First-principles data

DFT-r2SCAN gives C1 Hf1 Si1 Sn1 in P3m1, no. 156 (on the lattice of GeSiCSn) a mean distance to the closest neighbouring atom of 2.122 Å and an average distance from the Hf site to its 4 nearest neighbors of 2.309 Å. DFT-r2SCAN predicts that TiCu2Al in Fm-3m (+3% uniaxial strain along [110], other dimensions held) has a mean distance to the closest neighbouring atom of 2.586 Å, a minimum first-shell coordination distance d_min of Cu of 2.582 Å and a longest Cu–X distance (X = first-shell neighbor) of 2.649 Å. DFT-PBEsol predicts that Nb1 Pd8 V3 in C2/m, no. 12 (on the lattice of Ta3NbPd8) (remark: doubtful) has a mean distance to the closest neighbouring atom of 2.720 Å and an average distance from the V site to its 12 nearest neighbors of 2.773 Å. DFT-r2SCAN gives Hg1 S1 Sn1 Te1 in C2/m, no. 12 (on the lattice of PbSnSTe) a mean distance to the closest neighbouring atom of 2.814 Å and an average distance from the Hg site to its 6 nearest neighbors of 3.182 Å. DFT-PBEsol predicts that TaNi2 in Cmcm (on the lattice of TaPt2) has a mean distance to the closest neighbouring atom of 2.667 Å and an average distance from the Ni site to its 12 nearest neighbors of 2.876 Å. DFT-HSE06 predicts that strontium aluminosilicate (SrAl2Si2O8) in P-3, no. 147 (on the lattice of BaAl2Si2O8) has a mean distance to the closest neighbouring atom of 1.725 Å and an average distance from the Sr site to its 6 nearest neighbors of 2.741 Å. DFT-r2SCAN gives Mg2 Se1 Te1 in I-42d, no. 122 (+1.5% biaxial strain in the (100) plane, other dimensions held) a mean distance to the closest neighbouring atom of 2.664 Å, a minimum first-shell coordination distance d_min of Se of 2.614 Å and a longest Se–X distance (X = first-shell neighbor) of 2.616 Å. DFT-r2SCAN gives B1 N3 Sr3 in P4/mmm, no. 123 (on the lattice of Ca3BN3) a mean distance to the closest neighbouring atom of 1.929 Å and an average distance from the Sr site to its first coordination shell of 2.520 Å. DFT-r2SCAN gives V5NbC2N4 in Amm2 (on the lattice of Ta5NbC2N4) a mean distance to the closest neighbouring atom of 2.054 Å and an average distance from the V site to its first coordination shell of 2.164 Å. DFT-r2SCAN gives C4 Hf3 V1 in I4/mmm, no. 139 (on the lattice of Hf3TaC4) a mean distance to the closest neighbouring atom of 2.276 Å and an average distance from the V site to its 6 nearest neighbors of 2.280 Å. DFT-PBEsol gives Bi2 Ce1 Li3 in P-3m1, no. 164 (+1.5% biaxial strain in the (10-10) plane, other dimensions held) a mean distance to the closest neighbouring atom of 2.893 Å, a minimum first-shell coordination distance d_min of Ce of 3.273 Å and a longest Ce–X distance (X = first-shell neighbor) of 3.785 Å. DFT-r2SCAN gives Cd1 Ge1 Rb2 Se4 in I-42m, no. 121 (on the lattice of K2CdGeSe4) a mean distance to the closest neighbouring atom of 2.664 Å and an average distance from the Rb site to its 14 nearest neighbors of 3.626 Å. DFT-r2SCAN predicts that MgCaO2 in R-3m (on the lattice of MgCdO2) has a mean distance to the closest neighbouring atom of 2.200 Å and an average distance from the Ca site to its 6 nearest neighbors of 2.316 Å. DFT-r2SCAN gives Mg2 S3 Te2 Zn3 in R3m, no. 160 (on the lattice of Cd2Zn3S3Te2) a mean distance to the closest neighbouring atom of 2.461 Å and an average distance from the Mg site to its 4 nearest neighbors of 2.617 Å. DFT-r2SCAN gives Cl2 Cs1 In1 in R-3m, no. 166 (on the lattice of CsInBr2) a mean distance to the closest neighbouring atom of 3.438 Å and an average distance from the Cl site to its 6 nearest neighbors of 3.490 Å. DFT-r2SCAN predicts that fluorite-type PtIn2 has a mean distance to the closest neighbouring atom of 2.775 Å and an average bond length from In to its 4 closest atoms of 2.775 Å.